1. amorphous HfO2 with 6.7 OH per nm², carrying the product of Ru(chd)(CO)3 → Ru(chd)(CO)2* + CO, reaction Ru(chd)(CO)2* + H2 → Ru(chd)(CO)2(H2) (which leaves the surface), 1.19 nm² cell, gas at 10 Pa: transition-state theory on optB88-vdW//r2SCAN+rVV10 (remark: not checked against measurements; one patch of a glass that a learned potential made) Arrhenius activation energy of the surface reaction starting from the adsorbed state at 250 °C 0.49 eV, log10(k/s⁻¹) from the adsorbed state at 250 °C 7.5, log10(k_rev/s⁻¹) at 250 °C 10.0, Arrhenius activation energy for product desorption into the gas phase at 250 °C 0.90 eV, decadic logarithm of the rate constant for release of the gaseous product from the surface in s⁻¹ at 250 °C 9.0, log10 of the probability of reaction per gas-surface collision at 250 °C -6.4